Simulation summary

Within DLPNO-CCSD(T)/CBS//B3LYP-D4 plus ωB97M-V/SMD solvation, the reaction in water of the HF₂⁻ anion with the silicon nitride model compound Si(NH₂)(OH)₂-NH₂ to break the Si–N bond (associative attack at 1 molar etchant, with 3 more water molecules included explicitly) (remark: this method missed its lab check; the change with temperature is unreliable; ωB97M-V's Si-N barriers are far below those from measured etch rates) is found to have a log10 of the Eyring rate constant per bond (s⁻¹) at 80 °C and 1 M etchant of 4.6.
Within ωB97X-D3(BJ), gaseous IrCp(py)⁻ (doublet, rearranged, anion of: (cyclopentadienyl)(pyridine)iridium) (remark: the ion is at best metastable) is found to have a R_Ir–N of 3.488 angstrom.
An antimony-on-zirconium substitution (Sb_{Zr}) in monoclinic ZrO₂ (q = +1) was studied in DFT-r2SCAN, where its average net Bader charge of 5 oxygen atoms at a distance of 2.0 Å from the defect centre equals -1.30 e, its q_Bader(O) for one atom 2.1 Å from the defect center equals -1.34 e, its q_Bader(O) for one atom 2.6 Å from the defect center equals -1.32 e, its q_Bader(Zr) for one atom 3.3 Å from the defect center equals 2.66 e, its q_Bader(Zr) for one atom 3.4 Å from the defect center equals 2.67 e and its average net Bader charge of 2 zirconium atoms at a distance of 3.5 Å from the defect centre equals 2.66 e.
Within r²SCAN+rVV10, SF₆ on fluorinated α-Al₂O₃(0001) with 15.3 bridging F/nm² (undissociated, 0.73 molecules/nm²) is found to have a minimum nonbonded F(ads)···F(surf) distance of 2.93 angstrom and a largest adsorption-induced change in S-F bond length of -0.001 angstrom.